Simulation summary

Task: estimate the a learned potential, which relaxed it where DFT didn't result for SrC2O2N2 (strontium cyanate) [P1, no. 1].
Answer: volume after relaxation with a machine-learning potential only 12.08 Å³ per atom, formation energy E_f from a purely MLIP-based relaxation -1.296 eV atom⁻¹ and energy above the convex hull after relaxation with a machine-learned potential alone 106 meV atom⁻¹

Task: estimate the a learned potential, which relaxed it where DFT didn't result for Sc4Zr4Si7 [Amm2, no. 38].
Answer: volume after relaxation with a machine-learning potential only 18.45 Å³ per atom, formation energy E_f from a purely MLIP-based relaxation -0.746 eV atom⁻¹ and energy above the convex hull after relaxation with a machine-learned potential alone 140 meV atom⁻¹

Task: estimate the the learned potential PET-MAD, at its own relaxed structure and not DFT's result for Li3Sc6Cd5Si4 [P-62m].
Answer: volume after relaxation with a machine-learning potential only 18.92 Å³ per atom, formation energy E_f from a purely MLIP-based relaxation -0.471 eV atom⁻¹ and energy above the convex hull after relaxation with a machine-learned potential alone 101 meV atom⁻¹

Task: estimate the a learned potential, which relaxed it where DFT didn't result for Cs2Cu3Mn2F12 [Cmmm, no. 65].
Answer: volume after relaxation with a machine-learning potential only 18.00 Å³ per atom, formation energy E_f from a purely MLIP-based relaxation -2.375 eV atom⁻¹ and energy above the convex hull after relaxation with a machine-learned potential alone 103 meV atom⁻¹

Task: estimate the a learned potential, which relaxed it where DFT didn't result for CaCo5Ga6 [P6/mmm].
Answer: volume after relaxation with a machine-learning potential only 14.33 Å³ per atom, formation energy E_f from a purely MLIP-based relaxation -0.145 eV atom⁻¹ and energy above the convex hull after relaxation with a machine-learned potential alone 215 meV atom⁻¹

Task: estimate the the learned potential PET-OMATPES, at its own relaxed structure and not DFT's result for VFe2BeAs [P4/nmm, no. 129].
Answer: volume after relaxation with a machine-learning potential only 12.13 Å³ per atom, formation energy E_f from a purely MLIP-based relaxation -0.210 eV atom⁻¹ and energy above the convex hull after relaxation with a machine-learned potential alone 110 meV atom⁻¹

Q: What does a learned potential, which relaxed it where DFT didn't give for Mn2O3 [Pbcn]?
A: The volume after relaxation with a machine-learning potential only is 9.84 Å³ per atom, the formation energy E_f from a purely MLIP-based relaxation is -1.977 eV atom⁻¹ and the energy above the convex hull after relaxation with a machine-learned potential alone is 62 meV atom⁻¹.

Q: What does a learned potential, which relaxed it where DFT didn't give for CrSeI [P3m1]?
A: The volume after relaxation with a machine-learning potential only is 25.02 Å³ per atom, the formation energy E_f from a purely MLIP-based relaxation is -0.598 eV atom⁻¹ and the energy above the convex hull after relaxation with a machine-learned potential alone is 47 meV atom⁻¹.

Q: What does the learned potential PET-MAD, at its own relaxed structure and not DFT's give for CsLi2CuSe3 [P42/mmc]?
A: The volume after relaxation with a machine-learning potential only is 24.48 Å³ per atom, the formation energy E_f from a purely MLIP-based relaxation is -0.923 eV atom⁻¹ and the energy above the convex hull after relaxation with a machine-learned potential alone is 113 meV atom⁻¹.

Q: What does the learned potential PET-OMATPES, at its own relaxed structure and not DFT's give for Gd3Ag2Au4In3 [I4/mmm, no. 139]?
A: The volume after relaxation with a machine-learning potential only is 21.51 Å³ per atom, the formation energy E_f from a purely MLIP-based relaxation is -0.626 eV atom⁻¹ and the energy above the convex hull after relaxation with a machine-learned potential alone is 37 meV atom⁻¹.

Q: What does the learned potential PET-MAD, at its own relaxed structure and not DFT's give for CsTlF4 [Fmmm, no. 69]?
A: The volume after relaxation with a machine-learning potential only is 18.16 Å³ per atom, the formation energy E_f from a purely MLIP-based relaxation is -2.372 eV atom⁻¹ and the energy above the convex hull after relaxation with a machine-learned potential alone is 53 meV atom⁻¹.

Q: What does a learned potential, which relaxed it where DFT didn't give for Ba2TiO3 [Immm, no. 71]?
A: The volume after relaxation with a machine-learning potential only is 17.37 Å³ per atom, the formation energy E_f from a purely MLIP-based relaxation is -2.898 eV atom⁻¹ and the energy above the convex hull after relaxation with a machine-learned potential alone is 13 meV atom⁻¹.